First-principles data

HCOOH* → HCOO* + H* on Ru(0001) precovered with 0.6 cymene nm⁻² (1.59 nm² cell, cymene: p-cymene) was studied in harmonic transition-state theory on r2SCAN+rVV10//rev-vdW-DF2 (remark: the same calculation in rev-vdW-DF2 missed its lab check on clean surfaces' barriers; any barrier to entering the layer is left out), where its log10 of the reactive uptake coefficient at 300 °C, excluding site blocking by the layer equals 0.0. the reaction Co(CH2CHCH2)(CO)3* → Co(CO)3* + CH2CHCH2* on Co/Si-terminated CoSi(100) precovered with 2.6 N(CH3)2 per nm² (1.56 nm² cell) was studied in harmonic transition-state theory on rev-vdW-DF2 (remark: this method missed its lab check on clean surfaces' barriers; the path may rise further; only an estimate, as no saddle converged; may be too fast, as any rise to the separated fragments isn't counted; further bonds break past the saddle), where its log10 of the reactive uptake coefficient at 300 °C, excluding site blocking by the layer equals 0.0. Within harmonic transition-state theory on RPBE//rev-vdW-DF2, the elementary step AlI3* → AlI2* + I* over Al/Sc-terminated Al3Sc(111) with 16.4 Al adatoms per nm² (1.16 nm² surface supercell) (remark: the surface itself rearranges; counts from the reactant's rearranged layer; may be too fast, as any rise to the separated fragments isn't counted) is found to have a log10 γ at 300 °C, γ = reaction probability per gas-surface collision of 0.0. the dissociation of adsorbed CH3CH(CH3)OH into adsorbed CH3C(CH3)OH and H on CO-precovered Ir(111) (7.8 CO per nm²) (1.03 nm² surface supercell) was studied in harmonic transition-state theory on rev-vdW-DF2 (remark: this method missed its lab check on clean surfaces' barriers; the barrier may be too high, as the path starts above the reactants' lowest state; the layer rearranges into a higher form than its reference, and a lower one may exist; the barrier may be too low, as DFT didn't follow the whole path; any barrier to entering the layer is left out; may be too fast, as any rise to the separated fragments isn't counted), where its log10 of the reactive uptake coefficient at 300 °C, excluding site blocking by the layer equals -5.4. the reaction CH3CH2I* → C2H5* + I* on Rh(111) precovered with 3.0 CH2CHCH2 per nm² (1.01 nm² cell) was studied in harmonic transition-state theory on optB88-vdW//rev-vdW-DF2 (remark: the same calculation in rev-vdW-DF2 missed its lab check on clean surfaces' barriers; any barrier to entering the layer is left out), where its log10 of the reactive uptake coefficient at 300 °C, excluding site blocking by the layer equals -0.1. Within harmonic transition-state theory on RPBE//rev-vdW-DF2, the reaction Ru(EtCp)2* → Ru(EtCp)* + (EtCp)* on Al-terminated RuAl(100) precovered with 14.9 Al per nm² (1.61 nm² surface supercell) (remark: the barrier may be too high, as the path starts above the reactants' lowest state; the layer is metastable; the path may rise further; only an estimate, as no saddle converged; may be too fast, as any rise to the separated fragments isn't counted) is found to have a log10 γ at 300 °C, γ = reaction probability per gas-surface collision of -29.3. the dissociation of adsorbed HCHO into adsorbed CH2 and O on CH2CHCHCH2-precovered Mo(110) (1.8 CH2CHCHCH2 per nm²) (1.12 nm² surface supercell) was studied in harmonic transition-state theory on optB88-vdW//rev-vdW-DF2 (remark: the same calculation in rev-vdW-DF2 missed its lab check on clean surfaces' barriers; the layer has a lower arrangement that the search missed; any barrier to entering the layer is left out), where its log10 of the reactive uptake coefficient at 300 °C, excluding site blocking by the layer equals 0.0.